HISS run on C_i near the SiO₂/4H-SiC(0001) and (000-1) interfaces (structure model 3), 0.9 Å into the amorphous SiO2 from interface 1, the Si face, (0001), of 4H-SiC against SiO2, bonded to 1 C + 1 H at charge +2, bonded to 1 C + 1 H + 1 Si at charge -2 (remark: one site in one model; the defect moves or rebonds away from this site; the same calculation in HSE06 missed its lab check) finished: (+2/+1) charge transition level above the VBM of 4H-SiC = 0.62 eV, (+1/0) charge transition level above the VBM of 4H-SiC = 1.34 eV
TASK run on O vacancy near the Al₂O₃/4H-SiC(0001) interface, 0.8 Å into the a-Al₂O₃ from interface 1, (0001) Si face of 4H-SiC in contact with Al₂O₃ (remark: one site in one model; a metastable level in HSE06; a lower structure may be missing; the same calculation in HSE06 missed its lab check) finished: (+2/+1) charge transition level above the VBM of 4H-SiC = 0.69 eV